[HSE] Sr2ZrTiO6 in I4/m, (100) surface, 8.4 Å film: IP = 7.01 eV
[r²SCAN] Ag2CdSiSeTe3 in Cm, (010) facet, 4.4 Å slab: IP = 5.38 eV
[r²SCAN] CaMgSb2, thin film exposing the (100) face, ~9 Å thick ({100} of the parent tetragonal lattice): IP = 3.76 eV
[HISS] ZrSnS2Se2 in Pmn21, nanosheet, N = 3 layers: IP = 6.86 eV
[HSE] TeAsCl, sheet (remark: doubtful): IP = 5.78 eV
[DFT-LDA] KNaMoO2F4 in P4/nmm, (100) facet, 12.0 Å slab (remark: doubtful: the cells may differ in a second way, such as a distortion that only some of them made, so their differences needn't come from the stated change): IP = 7.26 eV
[MS1] GeSc2Te4 in I-4m2, (100) surface, 14.6 Å film: IP = 4.76 eV
[GGA-PBEsol] Sn3S5Se, nanosheet (remark: doubtful): IP = 6.51 eV
[WC] Al2CS in I-42d, (110) surface, 8.9 Å film: IP = 5.07 eV
[r²SCAN+D3(BJ)-ATM] magnesium peroxide in Pa-3, (110) facet, 6.8 Å slab: IP = 5.47 eV
[HSE] PbCd2STe2 in P3m1, (11-20) facet, 11.7 Å slab: IP = 5.43 eV
[r²SCAN] Mg2Cd3Se2Te3 in Imm2, (010) facet, 8.9 Å slab: IP = 5.84 eV
[GGA-PBEsol] LiBa2AgP2 in P-6m2, (11-20) facet, 4.4 Å slab: IP = 2.58 eV
[HSE] Be2HgZnTe4 in P3m1, (11-20) facet, 8.3 Å slab: IP = 5.71 eV
[DFT-LDA] In3GaP4 in I-42m, (100) surface, 8.7 Å film: IP = 5.41 eV
[vdW-DF2] Ge9C in Imm2, (100) facet, 7.7 Å slab: IP = 4.79 eV
[GGA-PBEsol] RbScGeCl6 in P312, (11-20) surface, 10.0 Å film: IP = 6.55 eV
[GGA-PBEsol] SnF3 in Fm-3m, (001) facet, 4.3 Å slab: IP = 8.06 eV
[HISS] ZrTiSnS6, neutral Zr-on-Sn antisite in a sheet, 36-atom cell: IP = 7.37 eV
[HSE] Ni2Ge3O8 in C2/m, (100) surface, 9.4 Å film: IP = 6.56 eV
[EV93] double perovskite MgLa2PtO6, (010) facet, 5.6 Å slab: IP = 4.58 eV
[HSE] CsAuTeSe2 in C2/c, (001) facet, 3.6 Å slab: IP = 5.29 eV
[r²SCAN] alpha-sodium monouranate, (100) facet, 8.5 Å slab: IP = 5.99 eV
[N12] SnPtS2Te2 in Imm2, (110) facet, 10.8 Å slab: IP = 4.86 eV